1. amorphous InGaZnO4 (cooled at 3 K/ps), O atom (bonded to 2 In and 1 Zn; 3.16 Å from the defect) at interstitial H (charge +1; as a hydroxyl; nearest metals Ga at 2.5 Å, Ga at 2.6 Å, In at 2.6 Å, In at 2.7 Å and In at 2.7 Å): r2SCAN (remark: such values missed their lab check; a learned potential made the glass) quadrupole coupling C_Q of ¹⁷O 4.40 MHz, field-gradient asymmetry η 0.85